First-principles data

Calculations on the Al-Ti pair (Al on Mo's site and Ti on Mo's site) in Mo (Im-3m) (108-site supercell, 4.47 Å apart, on lattice sites 4.46 Å apart, sharing 2 host neighbours) with RPBE on rescaled r²SCAN geometries (remark: the same calculation in r2SCAN missed its lab check on indium's pairs in Cu and Ag) yield a binding energy (positive if they attract) of -0.050 eV. With r²SCAN+rVV10, we obtain for In on free-standing pristine 1L 1H-MoS2 under +4% biaxial strain (tensile) (remark: this method missed its lab check) a binding energy (at its deepest site, against the free atom, positive if bound) of 2.03 eV, an energy relative to the free atom (at the transition state for passing through) of 2.53 eV, an energy relative to bulk In (at its deepest site) of 0.62 eV and an energy relative to bulk In (at the transition state for passing through) of 5.18 eV. Calculations on one Cd atom on free-standing monolayer 1T-ZrS2 with one S vacancy in the upper face with RPBE on r²SCAN+rVV10 geometries (remark: the same calculation in r2SCAN+rVV10 missed its lab check) yield a binding energy (at its deepest site, against the free atom, positive if bound) of 0.32 eV, an energy relative to the free atom (at the transition state for passing through) of 3.01 eV, an energy relative to an adatom on the pristine sheet (at its deepest site) of -0.54 eV and an energy relative to an adatom on the pristine sheet (at the transition state for passing through) of 2.79 eV. With r²SCAN, we obtain for the N-O pair (interstitial N and interstitial O) in RuAl (Pm-3m) (CsCl type structure, 108-site supercell, 4.22 Å apart, sharing 1 host neighbour, N beside 2 Al and 4 Ru, O beside 2 Al and 3 Ru) (remark: not checked against measurements; the interaction reaches far, so further shells and periodic images may matter) a binding energy (positive if they attract) of -0.086 eV.